Simulation summary

At the r2SCAN-D4//ωB97X-D3(BJ) level, the gas-phase bond fission of RuCl(CO)₃ yielding Ru(CO)₃ + Cl (remark: not checked against measurements) shows an energy required to break the bond at T = 0 K of 3.49 eV.
According to CCSD(T)//ωB97X-D3(BJ), the gas-phase dissociation In(allyl)Me → In(allyl) + CH3 (remark: not checked against measurements; a structure keeps a stray imaginary mode) has an energy required to break the bond at T = 0 K of 0.79 eV.
According to B2GP-PLYP-D3(BJ)//ωB97X-D3(BJ), the gas-phase bond fission of CHI₃ yielding CI₃ + H (remark: not checked against measurements) has an energy required to break the bond at T = 0 K of 3.79 eV.
According to B2GP-PLYP-D3(BJ)//ωB97X-D3(BJ), the gas-phase dissociation Sr(C5Me5)2 → Sr(C5Me5) + C5Me5 (remark: not checked against measurements) has an energy required to break the bond at T = 0 K of 3.55 eV.
According to B2GP-PLYP-D3(BJ)//ωB97X-D3(BJ), the gas-phase dissociation TaMe3 → TaMe2 + CH3 (remark: not checked against measurements; a ground state's spin is unsure; spin-contaminated) has an energy required to break the bond at T = 0 K of 3.11 eV.
At the PBE0-D3(BJ)//ωB97X-D3(BJ) level, the gas-phase dissociation Al(EtCp)Me2 → AlMe2 + EtCp (remark: not checked against measurements) shows an energy required to break the bond at T = 0 K of 3.27 eV.
At the r2SCAN-D4//ωB97X-D3(BJ) level, the gas-phase dissociation Ru(CO)(CNMe) → Ru(CNMe) + CO (CNMe: methyl isocyanide) (remark: not checked against measurements; a ground state's spin is unsure) shows an energy required to break the bond at T = 0 K of 2.30 eV.
At the r2SCAN-D4//ωB97X-D3(BJ) level, the gas-phase dissociation 1-C4F8 → C2F5 + C2F3 (parent molecule: octafluoro-1-butene) (remark: not checked against measurements) shows an energy required to break the bond at T = 0 K of 4.24 eV.